First-principles data

1. clean C54 TiSi2(001) surface, C atom (bonded to H, C and N) of intact adsorbed pyrrole, coverage 0.64 per nm²: r2SCAN on r2SCAN+rVV10 geometries (remark: the thin slab distorts; the surface is metastable, as it has a lower form) C Bader charge (ground state) 0.20 e, QTAIM charge of C in the presence of the core hole, including the hole's charge -0.90 e, Bader electron gain ΔN of the adsorbate in response to core ionization (overestimates the transferred charge) 0.66
2. InGaZnO4 in P2/m, Si on Ga's site next to interstitial O, with its cations ordered, in its lowest form at each charge: HSE06 hybrid DFT (remark: the pair may not be bound; the supercell may bias an open shell's anisotropy; not checked against measurements) lowest diagonal component of the elastic dipole tensor in its principal axes, for charge state +2 and a Fermi level at the valence band edge (positive if it swells the crystal) -0.5 eV, middle principal elastic dipole moment at charge +2, Fermi level at VBM (sign convention: positive expands the crystal) 5.8 eV, highest elastic dipole principal value for the defect with charge +2, Fermi level at the top of the valence band (expansion positive) 21.4 eV
3. second intermediate in the aqueous cleavage of the Si-N bond of Si(NHSiH3)(NH2)2-NH2 (a cluster model of silicon nitride) by HF with H3O⁺, 3 further explicit waters, etchant at 1 mol/L, its parts already together, associative path; at this point: adduct: ωB97M-V/SMD//B3LYP-D4 Wiberg bond index of the Si–N bond to the leaving group 0.85, partial charge on the central Si from IAO population analysis 1.74 e, IAO charge on the leaving N -1.03 e, new-bond Si–O Wiberg index 0.71
4. IrAl in Pm-3m, freestanding [100]-oriented nanowire, 0.59 nm in diameter,, 6 atoms per repeat, as Al3Ir3: PBEsol + non-self-consistent spin-orbit coupling on rescaled r2SCAN geometries (remark: functionals differ widely on its moments; its moments gain little, and may vanish with more k-points) DOS at E_F 0.880 states/(eV atom)
5. the reaction Mo((CH3)3CN)* → Mo* + (CH3)3CN* on Mo/N-terminated β-Mo2N(001): r2SCAN+rVV10//rev-vdW-DF2 (remark: this method puts whole depositions too far uphill; the program warned about an electronic state) reaction energy at infinite separation of the adsorbed species 0.53 eV
6. AlN in P6_3mc, (10-10) inversion domain boundary with the IDB* structure, under 2% tensile biaxial strain in the plane: LDA on r2SCAN geometries (remark: not checked against measurements) fault energy per unit area 193 mJ/m²
7. wurtzite Ga0.75Sc0.25N with compensating vacancies on 4.17% of the cation sites and compensating vacancies on 4.17% of the N sites, stress-free, one quasi-random Ga34Sc12N46 cell, uniform polarization reversal through the layered hexagonal structure: HSE06 on r2SCAN+rVV10 geometries (remark: not checked against measurements; includes an atom's hop to another site) transition-state energy for polarization switching, relative to the initial polar state 287.7 meV per formula unit
8. iPrOH adsorbed on Ge(100)-(2×1), with one Cl on each dimer atom, coverage 0.78 per nm², intact: r2SCAN+rVV10 Bader net charge on the adsorbed molecule or its fragments -0.01 e, change in vacuum level on adsorption -0.47 eV
9. gas-phase oxidative addition Ru(dmbd)(CO)2 + H2 → RuH2(dmbd)(CO)2, dmbd: 2,3-dimethylbutadiene: r2SCAN-D4//ωB97X-D3(BJ) (remark: the same calculation in ωB97M-V missed its lab check on activation energies; a lower saddle may exist) 298 K enthalpy of the transition structure for elementary step 2 of 2 on the singlet PES relative to infinitely separated reactants -51.8 kJ/mol
10. gas-phase reaction Al(CH3CH(CH2)CH3)2(N(CH3)2) → Al(CH3CH(CH2)CH3)2 + N(CH3)2: r2SCAN+rVV10//PBE0-D3(BJ) (remark: not checked against measurements) enthalpy change for the reaction at 298 K 370.5 kJ/mol
11. amorphous indium zinc oxide with an atomic In:Zn ratio of 2:1, In atom (bonded to 5 O; 2.24 Å from the defect) at an O vacancy holding one H (charge +1; as H on metal; the missing O was bonded to 3 In and 1 Zn; nearest metals Zn at 2.2 Å, In at 2.2 Å, In at 2.3 Å, In at 2.3 Å and Zn at 3.4 Å): r2SCAN meta-GGA (remark: not checked against measurements; a learned potential made the glass; without the cell's charged background, about 0.2 eV higher per unit of positive charge; with the core hole its sign may differ) ΔE_B(In 1s, initial state) with respect to the pristine-film In average -0.39 eV, initial-state In 1s core-level binding energy shift relative to the same atom in the defect-free structure -0.29 eV
12. dissociation RhO(Me-amd)* → RhO* + Me-amd* on the Rh(111) surface, Me-amd: N,N'-dimethylacetamidinate: harmonic transition-state theory on RPBE//rev-vdW-DF2 log10 of the forward rate constant in s⁻¹ at 200 °C 10.1, log10 of the forward rate constant in s⁻¹ at 300 °C 10.8, log10 of the forward rate constant in s⁻¹ at 400 °C 11.3, log10 of the reverse rate constant in s⁻¹ at 300 °C, per site at unit coverages 10.3